Computed values

Within DFT-PBEsol, MnAu$_4$Mg$_3$ (I4/mmm, No. 139) ((001) biaxial strain, ε = +0.75%) is found to have a unit-cell parameter a of 4.593 Å, a c lattice constant of 12.78 Å, a mass density of 11.28 g/cm³, a mean nearest-neighbour (NN) spacing of 2.780 Å, a minimum distance from Au to its nearest neighbors of 2.773 Å and a maximum first-shell Au–neighbour separation r$_{max}$ of 3.283 Å.